According to transition-state theory on r2SCAN+rVV10, the reaction [C4H9O3P]H* + Hf(NMe2)4 → [C4H9O3P]Hf(NMe2)3* + HNMe2 (Hf(NMe2)4 = tetrakis(dimethylamido)hafnium) at a full inhibitor layer of butylphosphonic acid (bound by BuPO3H2 + OH* → PC4H10O3* + H2O; 3.4 per nm²), less one molecule per cell, on OH-terminated amorphous SiO2 (4.1 OH nm⁻²) (1.45 nm² cell, gas at 10 Pa) (remark: not checked against measurements; a chelated product may be lower; an upper limit; one patch of a glass that a learned potential made; the slab has a lower form; with estimated vibrations) has a log₁₀ of the net reaction rate per surface site (s⁻¹) at 150 °C, side reactions ignored of 4.1, a log₁₀ of the net reaction rate per surface site (s⁻¹) at 250 °C, side reactions ignored of 4.1 and a log₁₀ of the net reaction rate per surface site (s⁻¹) at 350 °C, side reactions ignored of 4.0.